InGaZnO4 with an amorphous structure, Zn atom (bonded to 4 O; 3.48 Å from the defect) at an O vacancy holding two H (charge +2; as one H on metal and a hydroxyl; the missing O was bonded to 2 Ga and 1 Zn; nearest metals Ga at 2.0 Å, Zn at 2.1 Å, Ga at 2.5 Å, Ga at 3.1 Å and In at 3.4 Å)
functional: LAK on r2SCAN geometries
remark: such values missed their lab check; a learned potential made the glass
electric quadrupole interaction constant C_Q(⁶⁷Zn): 15.3 MHz